Sn$_{2}$PSe$_{2}$ [R$\bar{3}$m] was studied in rev-vdW-DF2, where its energy of formation equals -0.25 eV per atom.